Simulation summary

According to ωB97M(2) with measured sublimation enthalpies and rev-vdW-DF2's formation energy of the solid, the reaction 6 Al(CH3CH(CH2)CH3)3(g) + Ru(dmbd)(CO)3(g) → RuAl6(s) + dmbd(g) + 9 CH3CH(CH3)CH3(g) + 9 CH3C(CH2)CH3(g) + 3 CO(g) (dmbd: 2,3-dimethylbutadiene) (remark: the same calculation in ωB97M-V missed its lab check) has a 298 K reaction enthalpy of 0.81 eV.